Relaxed structures from a DFT study of interstitial He at the perfect screw dislocation in Ge (Fd-3m)

They can include metastable forms and reference structures, such as a clean host or a free molecule. Learned potentials proposed many of the starting structures, and made any amorphous part.

The defect in the dipole's cell (Ge576He, charge -2), relaxed in r2SCAN:
577
Lattice="21.2816 -19.7002 2.0054 20.7081 19.7002 -2.014 0 0 16.0607" pbc="T T T"
Ge 30.173 10.255 -1.003
Ge 27.837 9.485 -0.768
Ge 13.866 6.901 -0.66
Ge 13.872 9.359 -0.724
Ge 25.523 6.193 -0.562
Ge 16.188 10.205 -0.584
Ge 23.173 10.286 -0.566
Ge 16.187 12.665 -0.554
Ge 25.486 13.592 -0.604
Ge 18.553 6.137 -0.489
Ge 20.867 6.982 -0.477
Ge 20.856 9.442 -0.52
Ge 23.166 12.747 -0.514
Ge 18.501 13.507 -0.471
Ge 18.585 3.68 -0.339
Ge 18.477 15.966 -0.332
Ge 20.781 16.822 -0.311
Ge 20.717 19.277 -0.055
Ge 16.445 0.378 -0.033
Ge 40.813 0.404 0.002
Ge 14.188 -0.477 0.052
Ge 5.836 0.476 0.1
Ge 30.088 0.575 0.319
Ge 25.757 -3.656 0.4
Ge 14.117 -2.94 0.369
Ge 5.71 2.922 0.38
Ge 36.076 3.625 0.395
Ge 28.075 -2.803 0.548
Ge 33.767 2.753 0.531
Ge 8.043 3.668 0.624
Ge 11.827 -6.296 0.744
Ge 11.838 -3.876 0.658
Ge 8.047 6.147 0.733
Ge 30.461 -6.97 0.869
Ge 31.353 6.978 0.888
Ge 10.36 9.418 1.007
Ge 31.359 9.435 0.956
Ge 9.472 -6.987 1.081
Ge 10.361 6.951 1.088
Ge 32.777 -6.17 1.228
Ge 28.995 6.298 1.228
Ge 12.696 10.191 1.236
Ge 32.782 -3.692 1.336
Ge 28.982 3.882 1.34
Ge 26.674 10.294 1.291
Ge 7.064 -2.771 1.438
Ge 12.752 2.795 1.405
Ge 15.051 6.104 1.398
Ge 17.362 9.4 1.441
Ge 24.348 9.472 1.424
Ge 26.674 12.761 1.35
Ge 15.013 13.481 1.441
Ge 22.041 6.168 1.539
Ge 17.37 6.941 1.491
Ge 24.356 7.013 1.456
Ge 19.678 10.243 1.487
Ge 19.668 12.701 1.53
Ge 21.981 13.546 1.518
Ge 4.751 -3.64 1.57
Ge 35.113 -2.943 1.581
Ge 26.706 2.928 1.594
Ge 15.07 3.643 1.556
Ge 10.753 -0.573 1.673
Ge 19.76 2.857 1.703
Ge 22.066 3.708 1.681
Ge 21.949 16.003 1.666
Ge 34.993 -0.497 1.864
Ge 26.64 0.463 1.893
Ge 17.54 -0.454 2.035
Ge 24.381 -0.394 1.988
Ge 2.291 0.437 1.989
Ge 12.969 0.368 1.968
Ge 19.84 0.403 1.98
Ge 37.306 0.375 1.985
Ge 6.966 -0.344 2.133
Ge 20.042 -16.841 2.273
Ge 22.346 -15.985 2.294
Ge 22.24 -3.696 2.298
Ge 17.596 -2.911 2.273
Ge 24.544 -2.84 2.337
Ge 22.323 -13.526 2.434
Ge 19.958 -7 2.438
Ge 22.272 -6.154 2.448
Ge 15.29 -3.757 2.378
Ge 37.26 2.825 2.352
Ge 4.542 3.742 2.393
Ge 17.659 -12.764 2.478
Ge 24.637 -12.684 2.515
Ge 17.652 -10.303 2.529
Ge 24.636 -10.223 2.544
Ge 19.968 -9.459 2.482
Ge 15.303 -6.213 2.523
Ge 15.339 -13.607 2.569
Ge 26.958 -6.919 2.617
Ge 10.624 -2.901 2.603
Ge 12.986 -9.496 2.735
Ge 26.952 -9.378 2.683
Ge 12.99 -7.046 2.74
Ge 29.316 -3.647 2.685
Ge 32.548 3.644 2.665
Ge 29.296 -6.121 2.813
Ge 9.199 3.003 2.758
Ge 32.544 6.111 2.816
Ge 30.096 0.605 2.942
Ge 9.099 0.593 3.049
Ge 30.175 10.269 3.019
Ge 33.981 -7.055 3.233
Ge 8.299 -6.128 3.158
Ge 30.2 3.014 3.248
Ge 11.549 6.11 3.166
Ge 8.316 -3.656 3.285
Ge 11.548 3.641 3.317
Ge 27.839 7.033 3.298
Ge 13.865 9.396 3.298
Ge 27.842 9.49 3.281
Ge 31.626 -2.892 3.364
Ge 13.872 6.931 3.363
Ge 16.189 10.213 3.432
Ge 23.169 10.278 3.448
Ge 25.482 13.579 3.399
Ge 18.545 6.129 3.524
Ge 25.52 6.204 3.462
Ge 20.861 6.976 3.534
Ge 20.853 9.435 3.492
Ge 16.181 12.67 3.461
Ge 23.164 12.737 3.498
Ge 18.495 13.515 3.546
Ge 36.284 -3.761 3.586
Ge 3.545 -2.84 3.637
Ge 16.264 2.817 3.623
Ge 25.536 3.747 3.595
Ge 38.59 -2.913 3.698
Ge 23.235 2.895 3.712
Ge 18.574 3.669 3.671
Ge 18.471 15.975 3.688
Ge 20.776 16.825 3.71
Ge 27.965 -0.341 3.849
Ge 38.538 -0.454 3.936
Ge 3.379 -0.394 3.987
Ge 21.006 -0.421 4.018
Ge 16.307 0.37 3.988
Ge 23.289 0.44 3.985
Ge 33.973 0.372 3.993
Ge 40.838 0.402 3.99
Ge 20.695 19.279 3.989
Ge 13.989 -0.494 4.1
Ge 5.635 0.462 4.081
Ge 23.521 -16.809 4.274
Ge 18.865 -16.029 4.317
Ge 18.766 -3.731 4.298
Ge 21.072 -2.876 4.273
Ge 31.757 -0.567 4.299
Ge 18.792 -6.189 4.438
Ge 25.746 -3.638 4.411
Ge 14.116 -2.941 4.383
Ge 5.708 2.922 4.396
Ge 36.068 3.643 4.423
Ge 18.835 -13.568 4.463
Ge 25.808 -13.502 4.526
Ge 21.151 -12.721 4.452
Ge 21.144 -10.26 4.492
Ge 23.462 -9.416 4.536
Ge 16.478 -7.03 4.518
Ge 23.456 -6.954 4.482
Ge 28.061 -2.773 4.534
Ge 14.166 -12.788 4.626
Ge 16.482 -9.489 4.552
Ge 25.775 -6.106 4.577
Ge 11.784 -3.688 4.635
Ge 33.752 2.794 4.578
Ge 28.13 -12.687 4.695
Ge 14.166 -10.332 4.692
Ge 28.13 -10.23 4.707
Ge 11.782 -6.167 4.747
Ge 7.987 3.855 4.679
Ge 8.002 6.275 4.763
Ge 30.466 -6.986 4.89
Ge 31.356 6.955 4.891
Ge 30.459 -9.447 4.963
Ge 10.365 9.425 5.023
Ge 31.355 9.419 4.965
Ge 9.466 -6.968 5.108
Ge 10.357 6.965 5.097
Ge 32.821 -6.296 5.226
Ge 32.835 -3.876 5.31
Ge 29.039 6.157 5.251
Ge 12.693 10.209 5.281
Ge 26.656 10.319 5.307
Ge 7.072 -2.811 5.419
Ge 29.039 3.679 5.369
Ge 15.05 6.089 5.411
Ge 24.341 9.473 5.442
Ge 26.657 12.774 5.371
Ge 12.764 2.756 5.45
Ge 17.369 6.935 5.508
Ge 24.345 7.013 5.474
Ge 17.362 9.398 5.455
Ge 19.681 10.241 5.5
Ge 19.673 12.702 5.541
Ge 15.015 13.481 5.464
Ge 21.989 13.549 5.531
Ge 4.756 -3.66 5.572
Ge 35.114 -2.943 5.595
Ge 26.707 2.926 5.607
Ge 15.079 3.622 5.575
Ge 22.031 6.171 5.553
Ge 9.068 0.548 5.692
Ge 19.751 2.858 5.715
Ge 22.056 3.713 5.692
Ge 21.96 16.01 5.678
Ge 35.187 -0.481 5.91
Ge 26.83 0.477 5.876
Ge 17.533 -0.458 5.999
Ge 6.852 -0.389 5.997
Ge 24.513 -0.387 5.997
Ge 19.815 0.402 5.966
Ge 37.443 0.375 6.005
Ge 12.855 0.323 6.131
Ge 2.287 0.434 6.058
Ge 20.048 -16.845 6.284
Ge 22.352 -15.995 6.305
Ge 22.25 -3.688 6.316
Ge 17.588 -2.912 6.278
Ge 22.329 -13.535 6.447
Ge 15.285 -3.763 6.397
Ge 24.56 -2.835 6.363
Ge 37.278 2.821 6.358
Ge 4.54 3.74 6.405
Ge 17.659 -12.755 6.496
Ge 24.642 -12.69 6.531
Ge 17.654 -10.296 6.545
Ge 19.971 -9.453 6.5
Ge 19.963 -6.994 6.457
Ge 15.302 -6.219 6.53
Ge 22.279 -6.147 6.465
Ge 15.341 -13.596 6.597
Ge 24.635 -10.232 6.559
Ge 26.952 -6.95 6.625
Ge 9.199 2.873 6.625
Ge 12.979 -9.498 6.718
Ge 26.959 -9.417 6.69
Ge 12.98 -7.038 6.703
Ge 29.275 -3.661 6.668
Ge 32.507 3.64 6.711
Ge 29.275 -6.131 6.821
Ge 10.626 -3.026 6.765
Ge 32.523 6.112 6.839
Ge 31.725 -0.613 6.937
Ge 30.172 10.253 7.028
Ge 10.726 -0.617 7.06
Ge 8.279 -6.124 7.184
Ge 31.624 -3.023 7.231
Ge 11.529 6.104 7.174
Ge 33.976 -7.035 7.298
Ge 8.278 -3.658 7.332
Ge 11.51 3.631 7.299
Ge 27.833 7.031 7.259
Ge 13.872 9.36 7.307
Ge 27.837 9.482 7.263
Ge 30.198 2.892 7.398
Ge 13.866 6.902 7.371
Ge 16.188 10.205 7.446
Ge 25.485 13.593 7.427
Ge 18.553 6.137 7.542
Ge 25.52 6.196 7.469
Ge 20.856 9.441 7.511
Ge 23.173 10.286 7.466
Ge 16.187 12.664 7.476
Ge 23.166 12.747 7.517
Ge 36.281 -3.762 7.597
Ge 3.566 -2.843 7.643
Ge 16.282 2.825 7.649
Ge 25.531 3.74 7.611
Ge 20.866 6.982 7.554
Ge 18.501 13.507 7.559
Ge 38.584 -2.911 7.723
Ge 23.226 2.893 7.717
Ge 18.585 3.68 7.691
Ge 18.477 15.966 7.698
Ge 20.781 16.822 7.72
Ge 33.857 0.326 7.858
Ge 23.273 0.436 7.947
Ge 38.532 -0.456 8.003
Ge 3.521 -0.393 8.009
Ge 20.975 -0.422 8.004
Ge 27.85 -0.389 8.002
Ge 16.446 0.378 7.996
Ge 40.813 0.404 8.033
Ge 20.718 19.277 7.976
Ge 14.188 -0.477 8.082
Ge 5.837 0.476 8.131
Ge 23.515 -16.807 8.301
Ge 18.874 -16.023 8.328
Ge 18.757 -3.727 8.309
Ge 21.062 -2.876 8.284
Ge 30.065 0.556 8.3
Ge 25.752 -3.662 8.429
Ge 14.117 -2.941 8.399
Ge 5.71 2.921 8.411
Ge 36.069 3.621 8.425
Ge 18.841 -13.565 8.475
Ge 21.155 -12.721 8.463
Ge 21.145 -10.262 8.505
Ge 23.462 -9.42 8.55
Ge 16.468 -7.031 8.535
Ge 23.454 -6.961 8.497
Ge 18.783 -6.187 8.452
Ge 25.81 -13.502 8.55
Ge 14.148 -12.776 8.646
Ge 16.475 -9.491 8.569
Ge 25.773 -6.124 8.59
Ge 28.07 -2.815 8.578
Ge 33.756 2.752 8.56
Ge 14.148 -10.308 8.706
Ge 11.838 -3.877 8.688
Ge 8.043 3.668 8.655
Ge 28.124 -12.667 8.762
Ge 28.127 -10.214 8.752
Ge 11.827 -6.297 8.775
Ge 8.047 6.147 8.763
Ge 30.462 -6.975 8.898
Ge 31.351 6.97 8.916
Ge 30.463 -9.441 8.979
Ge 10.36 9.416 9.038
Ge 31.358 9.429 8.985
Ge 9.472 -6.988 9.112
Ge 10.362 6.95 9.119
Ge 32.777 -6.171 9.255
Ge 28.985 3.855 9.349
Ge 28.997 6.276 9.253
Ge 12.696 10.192 9.267
Ge 26.674 10.292 9.32
Ge 32.783 -3.693 9.362
Ge 12.752 2.795 9.436
Ge 15.05 6.104 9.429
Ge 26.674 12.759 9.38
Ge 7.064 -2.771 9.468
Ge 17.37 6.941 9.522
Ge 24.356 7.011 9.489
Ge 17.362 9.4 9.471
Ge 24.348 9.471 9.456
Ge 19.678 10.243 9.518
Ge 15.013 13.481 9.471
Ge 21.981 13.546 9.549
Ge 4.751 -3.64 9.601
Ge 35.114 -2.943 9.609
Ge 26.702 2.923 9.619
Ge 15.07 3.643 9.586
Ge 22.041 6.167 9.57
Ge 19.668 12.701 9.561
Ge 10.753 -0.573 9.704
Ge 19.76 2.857 9.734
Ge 22.066 3.707 9.712
Ge 21.949 16.003 9.697
Ge 34.988 -0.497 9.888
Ge 26.614 0.457 9.905
Ge 24.362 -0.401 10.014
Ge 2.291 0.437 10.019
Ge 12.969 0.367 9.998
Ge 19.839 0.402 10.009
Ge 37.303 0.374 10.012
Ge 17.539 -0.455 10.065
Ge 6.966 -0.344 10.164
Ge 20.042 -16.842 10.304
Ge 22.345 -15.985 10.325
Ge 22.235 -3.7 10.327
Ge 17.595 -2.912 10.302
Ge 15.29 -3.758 10.408
Ge 24.538 -2.846 10.366
Ge 37.255 2.824 10.382
Ge 4.542 3.742 10.423
Ge 22.322 -13.527 10.464
Ge 17.656 -12.766 10.508
Ge 24.636 -12.685 10.545
Ge 19.967 -9.461 10.512
Ge 19.956 -7.002 10.468
Ge 22.27 -6.157 10.478
Ge 15.336 -13.61 10.599
Ge 17.65 -10.305 10.559
Ge 24.635 -10.225 10.574
Ge 26.957 -6.924 10.647
Ge 15.302 -6.214 10.553
Ge 10.624 -2.901 10.633
Ge 26.951 -9.382 10.713
Ge 29.315 -3.659 10.714
Ge 32.534 3.634 10.695
Ge 12.985 -9.499 10.765
Ge 12.989 -7.048 10.77
Ge 29.295 -6.13 10.842
Ge 9.199 3.003 10.788
Ge 32.541 6.102 10.845
Ge 30.092 0.571 10.924
Ge 30.175 10.266 11.048
Ge 9.099 0.593 11.079
Ge 8.299 -6.129 11.188
Ge 11.548 6.111 11.197
Ge 33.98 -7.054 11.263
Ge 8.316 -3.657 11.316
Ge 30.188 2.987 11.272
Ge 11.548 3.641 11.348
Ge 27.842 7.024 11.32
Ge 13.864 9.396 11.329
Ge 27.843 9.483 11.307
Ge 31.627 -2.907 11.391
Ge 13.871 6.931 11.393
Ge 25.482 13.578 11.429
Ge 25.523 6.198 11.493
Ge 20.853 9.434 11.523
Ge 16.189 10.213 11.462
Ge 23.17 10.277 11.479
Ge 16.181 12.67 11.491
Ge 23.164 12.737 11.528
Ge 36.284 -3.761 11.615
Ge 25.542 3.74 11.628
Ge 18.546 6.129 11.555
Ge 20.861 6.975 11.565
Ge 18.494 13.515 11.576
Ge 38.59 -2.913 11.727
Ge 3.544 -2.839 11.668
Ge 16.264 2.817 11.653
Ge 23.237 2.893 11.743
Ge 18.574 3.669 11.703
Ge 18.47 15.976 11.718
Ge 20.775 16.826 11.74
Ge 27.932 -0.367 11.839
Ge 38.536 -0.453 11.964
Ge 3.379 -0.394 12.018
Ge 21.001 -0.422 12.048
Ge 16.307 0.37 12.019
Ge 23.282 0.438 12.015
Ge 33.971 0.368 12.018
Ge 40.837 0.402 12.02
Ge 20.694 19.279 12.019
Ge 13.989 -0.494 12.131
Ge 5.635 0.462 12.112
Ge 23.521 -16.809 12.305
Ge 18.862 -16.03 12.347
Ge 18.765 -3.732 12.328
Ge 21.07 -2.877 12.304
Ge 31.762 -0.586 12.315
Ge 25.738 -3.646 12.44
Ge 14.116 -2.942 12.413
Ge 5.709 2.922 12.427
Ge 18.834 -13.57 12.493
Ge 21.15 -12.722 12.482
Ge 21.142 -10.261 12.522
Ge 16.477 -7.031 12.549
Ge 23.453 -6.957 12.512
Ge 18.791 -6.19 12.469
Ge 36.063 3.641 12.454
Ge 25.808 -13.502 12.557
Ge 16.48 -9.491 12.582
Ge 23.461 -9.419 12.566
Ge 25.772 -6.112 12.607
Ge 28.052 -2.785 12.557
Ge 33.747 2.79 12.606
Ge 14.162 -12.791 12.657
Ge 28.13 -12.688 12.726
Ge 14.165 -10.335 12.722
Ge 28.13 -10.23 12.738
Ge 11.784 -3.689 12.665
Ge 7.987 3.856 12.71
Ge 11.782 -6.168 12.776
Ge 8.002 6.276 12.794
Ge 30.466 -6.988 12.921
Ge 31.359 6.956 12.921
Ge 30.459 -9.448 12.994
Ge 31.357 9.419 12.995
Ge 9.466 -6.97 13.137
Ge 10.357 6.966 13.128
Ge 10.364 9.426 13.055
Ge 32.821 -6.299 13.259
Ge 32.836 -3.879 13.343
Ge 29.04 6.163 13.278
Ge 12.693 10.208 13.313
Ge 26.657 10.316 13.334
Ge 7.072 -2.811 13.448
Ge 29.047 3.694 13.414
Ge 15.049 6.089 13.441
Ge 26.658 12.771 13.4
Ge 12.764 2.756 13.48
Ge 17.368 6.936 13.538
Ge 24.347 7.011 13.504
Ge 17.362 9.398 13.485
Ge 24.343 9.47 13.472
Ge 19.681 10.241 13.53
Ge 15.015 13.481 13.495
Ge 4.756 -3.661 13.602
Ge 35.115 -2.944 13.624
Ge 26.717 2.914 13.639
Ge 15.079 3.622 13.605
Ge 22.033 6.17 13.583
Ge 19.673 12.702 13.571
Ge 21.989 13.55 13.561
Ge 9.068 0.548 13.722
He 29.623 0.903 13.652
Ge 19.752 2.857 13.746
Ge 22.058 3.712 13.723
Ge 21.959 16.01 13.708
Ge 35.188 -0.483 13.935
Ge 26.815 0.457 13.892
Ge 17.534 -0.458 14.031
Ge 6.851 -0.389 14.028
Ge 24.502 -0.391 14.029
Ge 19.816 0.402 13.999
Ge 37.443 0.375 14.035
Ge 2.286 0.434 14.088
Ge 12.854 0.323 14.161
Ge 20.048 -16.845 14.314
Ge 22.352 -15.995 14.335
Ge 22.247 -3.69 14.348
Ge 17.587 -2.912 14.309
Ge 15.285 -3.763 14.428
Ge 24.557 -2.838 14.394
Ge 37.278 2.821 14.387
Ge 4.54 3.74 14.436
Ge 22.329 -13.534 14.477
Ge 17.658 -12.757 14.526
Ge 19.97 -9.454 14.53
Ge 19.962 -6.995 14.487
Ge 22.277 -6.149 14.496
Ge 15.339 -13.597 14.627
Ge 24.643 -12.689 14.561
Ge 17.654 -10.297 14.576
Ge 24.635 -10.232 14.59
Ge 15.302 -6.219 14.561
Ge 12.98 -9.496 14.748
Ge 26.959 -9.415 14.721
Ge 12.98 -7.037 14.733
Ge 26.952 -6.948 14.656
Ge 29.275 -3.656 14.697
Ge 9.199 2.873 14.656
Ge 32.516 3.649 14.749
Ge 10.626 -3.026 14.795
Ge 29.275 -6.128 14.851
Ge 32.526 6.119 14.872
Ge 31.741 -0.613 14.99
Ge 10.725 -0.617 15.09
Ge 8.279 -6.125 15.213
Ge 11.528 6.104 15.205
Ge 33.976 -7.035 15.331
Ge 31.626 -3.023 15.266
Ge 11.509 3.631 15.329
Ge 27.833 7.035 15.288
Ge 8.277 -3.659 15.362
Ge 30.21 2.932 15.469
Ge 36.281 -3.762 15.629
Ge 25.537 3.736 15.64
Ge 3.565 -2.843 15.673
Ge 16.281 2.825 15.679
Ge 23.229 2.894 15.749
Ge 38.583 -2.911 15.753
Ge 33.872 0.325 15.891
Ge 38.531 -0.456 16.033
Ge 3.52 -0.393 16.04
Ge 20.98 -0.422 16.038
Ge 27.869 -0.375 16.037
Ge 23.279 0.437 15.985
Ge 23.515 -16.807 16.331
Ge 18.757 -3.726 16.34
Ge 21.063 -2.876 16.316
Ge 18.874 -16.022 16.357
Ge 18.842 -13.564 16.505
Ge 21.155 -12.72 16.493
Ge 21.146 -10.261 16.536
Ge 23.455 -6.958 16.528
Ge 18.783 -6.186 16.483
Ge 25.811 -13.502 16.581
Ge 16.477 -9.489 16.599
Ge 23.463 -9.418 16.58
Ge 16.469 -7.03 16.565
Ge 25.775 -6.119 16.62
Ge 14.151 -12.772 16.676
Ge 14.149 -10.304 16.736
Ge 28.124 -12.666 16.793
Ge 28.127 -10.212 16.783
Ge 30.463 -9.437 17.01
